Computed values

Task: estimate the r2SCAN-D4//ωB97X-D3(BJ) result for the gas-phase dissociative electron attachment e⁻ + SiF(NMe2) → Si(NMe2)⁻ + F (remark: not checked against measurements; a ground state's spin is unsure).
Answer: thermochemical threshold at 0 K 5.92 eV

Q: What does B2GP-PLYP-D3(BJ)//ωB97X-D3(BJ) give for the gas-phase dissociative ionization e⁻ + IrOF3 → IrOF2 + F⁺ + 2 e⁻ (remark: not checked against measurements)?
A: The thermochemical threshold at 0 K is 20.35 eV.

Task: estimate the ωB97X-D3(BJ) result for the transition state of the gas-phase oxidative addition Ru(C2H5)Cp(CO) + SiH4 → RuH(C2H5)(SiH3)Cp(CO) (reaction path with 2S+1 = 1).
Answer: d(Si–H) of the breaking bond 1.49 Å, MBO of the breaking Si–H bond 0.93, r(Ru–Si) for the bond being formed 3.58 Å, Mayer bond order of the forming Ru-Si bond 0.07, r(Ru–H) for the bond being formed 3.10 Å and Mayer bond order of the forming Ru-H bond 0.00

Task: estimate the RPBE + harmonic transition-state theory on rescaled r2SCAN geometries and vibrations result for S interstitial migration in Al3 Sc1 (#221) (P_S₂ = 1 bar, hypothetical dilute solution with compound formation suppressed) (remark: not checked against measurements).
Answer: log10 permeability in atoms/(m·s) at 100 °C -14.3, log10 permeability in atoms/(m·s) at 400 °C -0.1 and log10 permeability in atoms/(m·s) at 800 °C 6.5

Task: estimate the ωB97M-V//ωB97X-D3(BJ) result for the gas-phase ion-pair formation e⁻ + SeMeBr → SeMe⁺ + Br⁻ + e⁻ (remark: not checked against measurements).
Answer: thermochemical threshold at 0 K 7.70 eV

Task: estimate the ωB97M-V//ωB97X-D3(BJ) result for the reaction of GaF₃ with CH₃OH to form Ga(CH₃O)F₂ and HF in the gas phase.
Answer: 298 K reaction enthalpy 18.8 kJ/mol, molar Gibbs energy change on reaction at 100 °C and a pressure of 1 bar 18.3 kJ/mol, molar Gibbs energy change on reaction at 200 °C and a pressure of 1 bar 18.7 kJ/mol, molar Gibbs energy change on reaction at 300 °C and a pressure of 1 bar 19.0 kJ/mol and molar Gibbs energy change on reaction at 400 °C and a pressure of 1 bar 19.3 kJ/mol

Q: What does r2SCAN+rVV10 give for polar orthorhombic (Pca21) ZrO2 with Ce on 12.5% of the cation sites (stress-free, one quasi-random Zr28Ce4O64 cell)?
A: The volume per cation is 34.87 Å3 and the average polar anion displacement relative to the fluorite structure is 0.264 Å.

Q: What does rev-vdW-DF2//r2SCAN+rVV10 give for CH4 adsorbed on fluorinated bixbyite In2O3(111), with 3.4 bridging F per nm² (coverage 0.56 per nm², intact) (remark: not checked against measurements)?
A: The E_ads (negative for stable adsorption) is -0.23 eV.